Crystal & Symmetry & System & experiment & Method & Remark & Computed band gap [eV] \\
\hline
NiC$_{2}$N$_{2}$SeS & Cm & +3% uniaxial strain along [010] & - & HISS & - & 3.18 \\
HfSn$_{2}$SSe$_{5}$ & P3m1 & - & - & DD-PBE0 & - & 1.24 \\
Cd$_{3}$STe$_{2}$ & P6$_{3}$mc & - & - & PBEsol & doubtful: the gap is so narrow that the bands may be crossed or inverted & 0.13 \\
KVBr$_{5}$Cl & Imm2 & - & - & HSE06 & - & 1.46 \\
Cu$_{2}$GaScTe$_{4}$ & I-4 & on the lattice of Cu2GaAlTe4 & - & evGW@r2SCAN & - & 1.58 \\
TiIr & Cmcm & - & TiIr (phase not stated): band gap 0 eV (a metal, no gap) & HISS & - & 0.00 \\
Cu$_{2}$HgTiSSe$_{3}$ & Cm & +4.5% shear strain between [001] and [010] & - & TASK & - & 0.42 \\
Cs$_{2}$AgRhF$_{6}$ & Fm-3m & - & - & HSE06 & - & 3.52 \\
RbSc2Cl7 & Cmmm & -3% biaxial strain in the (001) plane & - & evGW@r2SCAN & - & 6.36 \\
ordered AuMg$_{0.5}$Zn$_{0.5}$ & P4/mmm & - & - & HSE06 & - & 0.00 \\
Li2TeBr6 & P-31m & - & - & HSE06+D3 & - & 3.08 \\
rocksalt TlBr & - & - & TlBr (cubic, Pm-3m): band gap 2.68 eV (298 K) & r²SCAN & - & 2.51 \\